Computed values

According to DFT-PBEsol, NiPt<sub>4</sub>Co (110) [P4/mmm] (film 3.8 angstroms in thickness) has a work function φ of 5.60 eV. At the optB88-vdW level, Al<sub>3</sub>ZnNb<sub>2</sub> (10-10) [P6<sub>3</sub>/mmc] (film 4.4 angstroms in thickness) shows a work function φ of 4.62 eV. At the DFT-PBEsol level, the (010) surface of Y2RhSi2 [C2/m] (6.3 Å film) shows a work function φ of 3.76 eV. According to DFT-HSE06, the (10-10) surface of FeAl6Si2 [P-62m] (5.8 Å film) has a work function φ of 4.15 eV. According to vdW-DF2, Au<sub>6</sub>SrSi (10-10) [R-3m] (film 5.8 angstroms in thickness) has a work function φ of 4.44 eV. According to DFT-r2SCAN, the (010) surface of Sc3RhCo2Ge3 [Amm2] (5.5 Å film) has a work function φ of 3.44 eV. According to WC, Al<sub>3</sub>CoNb<sub>2</sub> (10-10) [P6<sub>3</sub>/mmc] (film 13.3 angstroms in thickness) has a work function φ of 3.78 eV. According to DFT-HSE06, Ga<sub>2</sub>V<sub>2</sub>Nb (001) [C2/m] (film 4.8 angstroms in thickness) has a work function φ of 2.98 eV.